[SevenNet-l3i5 (machine-learned potential)] ErNbMo4 [F-43m], +2% uniaxial strain along [110]: strain-induced change in total energy = 2.094 meV atom⁻¹, uniaxial tensile stress (negative in compression) = 1.886 GPa
[GFN1-xTB (tight binding)] Ga₂PAs [Pm], (010) in-plane biaxial strain of +2.4%, no out-of-plane cell relaxation: strain-induced change in total energy = 11.65 meV atom⁻¹, avg. in-plane stress (+ = tension) = 3.199 GPa